{"formula": "distorted infinite-layer CaFeO₂", "xc": "PBEsol+DMFT at 600 K with no U on the anions, paramagnetic, at long wavelengths", "long-wavelength refractive index from DMFT": 2.252}
{"formula": "NiRuF₆", "sg": "R3̄, no. 148", "case": "double counting: following, bands: r2scan, kelvin: 1000, wavelength: 633", "xc": "r²SCAN+DMFT at 1000 K with no U on the anions, paramagnetic, at long wavelengths", "long-wavelength refractive index from DMFT": 1.78}
{"formula": "Ni2GeO4", "sg": "Fd-3m", "xc": "r²SCAN+DMFT at 600 K with no U on the anions, paramagnetic, at long wavelengths", "long-wavelength refractive index from DMFT": 2.00}
{"formula": "Mn₃Si₂Se₆", "sg": "P3̄1c, no. 163", "xc": "r²SCAN+DMFT at 600 K with no U on the anions, paramagnetic, at long wavelengths", "long-wavelength refractive index from DMFT": 2.568}
{"formula": "spinel CoCr2O4", "sg": "Fd-3m", "xc": "r²SCAN+DMFT at 600 K with no U on the anions, paramagnetic, at long wavelengths", "long-wavelength refractive index from DMFT": 2.26}
{"formula": "double perovskite Ca₂CoReO₆", "xc": "PBEsol+DMFT at 600 K with no U on the anions, paramagnetic, at long wavelengths", "long-wavelength refractive index from DMFT": 2.739}
{"formula": "MnAlSnO₅", "sg": "Pnnm, no. 58", "xc": "PBEsol+DMFT at 600 K with no U on the anions, paramagnetic, at long wavelengths", "long-wavelength refractive index from DMFT": 1.94}
{"formula": "K₃V₃O₈", "sg": "P3̄m1, no. 164", "xc": "r²SCAN+DMFT at 600 K with no U on the anions, paramagnetic, at long wavelengths", "long-wavelength refractive index from DMFT": 2.16}
{"formula": "FeV₂O₆", "sg": "C2/m, no. 12", "case": "double counting: following, bands: pbesol, kelvin: 600, wavelength: 633", "xc": "PBEsol+DMFT at 600 K with no U on the anions, paramagnetic, at long wavelengths", "long-wavelength refractive index from DMFT": 2.738}
{"formula": "GaVO3", "sg": "P63/mmc", "xc": "r²SCAN+DMFT at 600 K with no U on the anions, paramagnetic, at long wavelengths", "long-wavelength refractive index from DMFT": 2.15}
{"formula": "Ni2P2O7", "sg": "C2/m", "xc": "r²SCAN+DMFT at 600 K with no U on the anions, paramagnetic, at long wavelengths", "long-wavelength refractive index from DMFT": 1.71}
{"formula": "Fe₇O₄(PO₄)₄", "sg": "P1̄, no. 2", "case": "u: 5.5, double counting: following, bands: pbesol, kelvin: 600, wavelength: 633", "xc": "PBEsol+DMFT at 600 K with U = 5.5 eV and no U on the anions, paramagnetic, at long wavelengths", "remark": "with a gap that is probably too wide", "long-wavelength refractive index from DMFT": 1.83}